Computed values

| crystal | symmetry | method | total magnetic moment per atom [μB/atom] |
|---|---|---|---|
| KNaFeO3 | C2/c, No. 15 | r2SCAN+U | 0.00 |